DFT results

When F5 K1 Ni1 (#4) is calculated with HSE06, the computed smallest direct gap is 3.39 eV.